Calculated properties

N on O's site in La2O2Te (space group I4/mmm) (in the growth that favours it most) was studied in r²SCAN with HSE06 band edges, where its defect formation energy at mid-gap equals -0.02 eV.

Within r²SCAN with HSE06 band edges, a Tb-for-Ba substitution (TbBa) in orthorhombic Ba$_{2}$N$_{8}$Si$_{5}$ (space group Pmn2$_{1}$, #31) (2a position (0, 0.14, 0.37), optimal growth conditions for forming this defect) (remark: further charges may be stable) is found to have a defect formation energy at mid-gap of 0.48 eV.

A Zr self-interstitial (Zr$_\text{i}$) in rhombohedral Ba$_{2}$O$_{16}$Zr$_{7}$ (space group R-3, #148) (at the allowed chemical potentials that minimize its formation energy) was studied in r²SCAN with HSE06 band edges (remark: further charges may be stable), where its defect formation energy at mid-gap equals -1.56 eV.

Within r²SCAN with HSE06 band edges, a Gd-for-Cd substitution (GdCd) in orthorhombic AsCdGeP (space group I2$_{1}$2$_{1}$2$_{1}$, #24) (at the allowed chemical potentials that minimize its formation energy) is found to have a defect formation energy at mid-gap of 1.79 eV.

A Cl-for-O substitution (ClO) in rhombohedral O$_{3}$SrTi (space group R-3c, #167) (at the allowed chemical potentials that minimize its formation energy) was studied in r²SCAN with HSE06 band edges (remark: further charges may be stable; By its imaginary polar vibration the perfect crystal would distort at 0 K, and these numbers are for the undistorted form), where its defect formation energy at mid-gap equals 0.83 eV.

Within r²SCAN with HSE06 band edges, antisite Ge on the B sublattice (GeB) in triclinic B$_{6}$Ge$_{2}$O$_{16}$Sr$_{3}$ (space group P-1, #2) (2i, frac. coords. 0.27 0.74 0.3, growth conditions minimizing the defect's E$_{form}$) is found to have a defect formation energy at mid-gap of 0.82 eV.

An Al-for-Ge substitution (AlGe) in α-cristobalite GeO$_{2}$ (space group P4$_{1}$2$_{1}$2, #92) (at the allowed chemical potentials that minimize its formation energy) was studied in r²SCAN with HSE06 band edges (remark: further charges may be stable), where its defect formation energy at mid-gap equals 1.83 eV.

Within r²SCAN with HSE06 band edges, a La-for-Ba substitution (LaBa) in tetragonal BaFGaO$_{4}$Sr$_{2}$ (space group I4/mcm, #140) (at the allowed chemical potentials that minimize its formation energy) (remark: further charges may be stable) is found to have a defect formation energy at mid-gap of 0.12 eV.

Within r²SCAN with HSE06 band edges, a F-for-O substitution (FO) in trigonal BaBi$_{2}$O$_{6}$ (space group P-31m, #162) (Δμ from equilibrium with the host's decomposition products) is found to have a defect formation energy at mid-gap of 0.20 eV.

A F-for-O substitution (FO) in stibiocolumbite (NbO$_{4}$Sb) (4a position (0.08, 0.7, 0.44), optimal growth conditions for forming this defect) was studied in r²SCAN with HSE06 band edges (remark: further charges may be stable), where its defect formation energy at mid-gap equals -0.54 eV.

Within r²SCAN with HSE06 band edges, an O vacancy (VO) in ferroelectric Al$_{2}$BaO$_{4}$ (6c site at fractional coordinates (0.18, 0.68, 0.74), growth optimized for forming this defect) (remark: further charges may be stable) is found to have a defect formation energy at mid-gap of 0.17 eV.

Within r²SCAN with HSE06 band edges, a Si-for-Sb substitution (SiSb) in trigonal BiO$_{6}$SbSn (space group P-31c, #163) (at the allowed chemical potentials that minimize its formation energy) (remark: further charges may be stable) is found to have a defect formation energy at mid-gap of 1.28 eV.

A Mn-for-Ga substitution (MnGa) in cubic GaSb (at the allowed chemical potentials that minimize its formation energy) was studied in r²SCAN+rVV10 with HSE06 band edges, where its defect formation energy at mid-gap equals 0.64 eV.

Within r²SCAN with HSE06 band edges, a Nb-for-Zr substitution (NbZr) in orthorhombic O$_{2}$Zr (space group Pca2$_{1}$, #29) (at the allowed chemical potentials that minimize its formation energy) is found to have a defect formation energy at mid-gap of -0.68 eV.

Within r²SCAN with HSE06 band edges, an interstitial H atom (H$_\text{i}$) in cubic Ba$_{2}$NbO$_{6}$Tm (space group Fm-3m, #225) (at the allowed chemical potentials that minimize its formation energy) is found to have a defect formation energy at mid-gap of 0.66 eV.

Within r²SCAN with HSE06 band edges, a Pb-for-Bi substitution (Pb$_\text{Bi}$) in triclinic BiO$_{11}$Sr$_{2}$V$_{3}$ (space group P-1, #2) (at the allowed chemical potentials that minimize its formation energy) is found to have a defect formation energy at mid-gap of 0.42 eV.

Within r²SCAN with HSE06 band edges, a La-for-Ba substitution (LaBa) in monoclinic BaIn$_{2}$O$_{4}$ (space group P2$_{1}$/c, #14) (4e position (0.25, 0.74, 0.31), grown under conditions most conducive to this defect) (remark: further charges may be stable) is found to have a defect formation energy at mid-gap of -0.99 eV.

Within r²SCAN with HSE06 band edges, Al on Sn's site in SnTe3O8 (space group Ia-3) (in the growth that favours it most) (remark: further charges may be stable) is found to have a defect formation energy at mid-gap of 0.57 eV.

A Cl-for-O substitution (ClO) in brownmillerite-type In$_{2}$O$_{5}$Sr$_{2}$ (8c site at fractional coordinates (0.14, 0.08, 0.44), growth optimized for forming this defect) was studied in r²SCAN with HSE06 band edges (remark: further charges may be stable), where its defect formation energy at mid-gap equals 0.54 eV.

A Nb vacancy (VNb) in triclinic BiNbO$_{4}$ (2i, frac. coords. 0.26 0.67 0.18, growth conditions minimizing the defect's E$_{form}$) was studied in r²SCAN with HSE06 band edges (remark: further charges may be stable), where its defect formation energy at mid-gap equals 2.36 eV.

Gd on Bi's site in BiSb3O9 (space group P21/m) (in equilibrium with the phases into which the crystal would decompose) was studied in r²SCAN with HSE06 band edges, where its defect formation energy at mid-gap equals 0.09 eV.

A W-for-Nb substitution (WNb) in orthorhombic Ba$_{2}$Nb$_{2}$O$_{7}$ (space group Cmc2$_{1}$, #36) (4a position (0, 0.34, 0.45), optimal growth conditions for forming this defect) was studied in r²SCAN with HSE06 band edges (remark: further charges may be stable), where its defect formation energy at mid-gap equals -0.96 eV.

Within r²SCAN with HSE06 band edges, an Al-for-Zn substitution (AlZn) in orthorhombic Ca$_{2}$O$_{3}$Zn (space group Cmc2$_{1}$, #36) (at the allowed chemical potentials that minimize its formation energy) is found to have a defect formation energy at mid-gap of -0.66 eV.

Antisite Ba on the Hf sublattice (BaHf) in tetragonal Ba$_{4}$Hf$_{3}$O$_{10}$ (space group I4/mmm, #139) (4e position (0, 0, 0.14), grown under conditions most conducive to this defect) was studied in r²SCAN with HSE06 band edges (remark: further charges may be stable), where its defect formation energy at mid-gap equals 2.68 eV.